First-principles data

compound, space group, case, functional, remark, result
IrTaCa(101) surface, P4/nmm, 3.7 Å thick layer, r2SCAN meta-GGA, -, density of electronic states g(E) within roughly 0.2 eV on either side of the Fermi level 1.182 states/eV per atom
Nb3Sb2Te5, I-43m, -, r2SCAN meta-GGA, -, computed width of the largest electronic gap close to E_F 1.052 eV; computed energy of the lowest unoccupied state relative to the highest occupied state 1.052 eV
B2 VRu, Pm-3m, "Mn substituting for V, 25% Mn", DFT (PBEsol), -, density of electronic states g(E) within roughly 0.4 eV on either side of the Fermi level 1.198 states/eV per atom; spin polarization P close to the Fermi level -2.21 %; total magnetic moment per cell 3.406 Bohr magnetons; maximum local spin moment 3.071 Bohr magnetons
Ir4Si5, P2_1/m, "Sb_Ir center (next to 3 Ir and 7 Si), 1 of 16 replaced", r2SCAN meta-GGA, -, substitutional energy 5.31 eV
As2Se3, P-3m1, "2D sheet, 2 ML", r2SCAN+D3(BJ), -, electron effective mass m* 0.11 mₑ
AgCuCdGeSe4, I-4, "Zn substituting for Ag, 1 in 4", SevenNet-0 (machine-learned potential), -, substitutional energy -0.82 eV
Cd5MgSe6, R3, "S_Se center (site 2 of 4), 1 of 12 replaced", HSE06 hybrid DFT, doubtful: it includes the strain energy of another functional's geometry, substitutional energy 0.02 eV
LaB7C, P-6m2, -, HSE12, -, density of electronic states g(E) within roughly 0.4 eV on either side of the Fermi level 0.267 states/eV per atom
PdBaAs, P-6m2, -, DFT (PBEsol), -, density of electronic states g(E) within roughly 0.2 eV on either side of the Fermi level 0.664 states/eV per atom; mean Fermi velocity ⟨v_F⟩ 4.257 10⁵ m/s
LiAg2PSe4, I-42m, -, PET-OMAD-S (machine-learned potential), -, single-crystal elastic constant C44 17.65 GPa; maximum zone-centre phonon frequency ω_max of the modelled cell 390.4 1/cm; alloy formation enthalpy from the I-42m parent compounds Li3PSe4 and Ag3PSe4 -0.350 meV per atom; ν_VRH 0.375; polycrystalline longitudinal sound velocity 3.392 km s⁻¹; transverse wave speed c_T in a polycrystalline solid 1.518 km s⁻¹
NiRhScY, F-43m, "neutral Sc_Rh center, 32-site supercell", PBEsol+SOC, -, density of electronic states g(E) within roughly 0.4 eV on either side of the Fermi level 0.707 states/eV per atom
Pt2S3Se, -, "neutral S vacancy (site 1 of 3) in a sheet, 36-atom cell", r2SCAN meta-GGA, -, computed width of the largest electronic gap close to E_F 0.783 eV; computed energy of the lowest unoccupied state relative to the highest occupied state 0.783 eV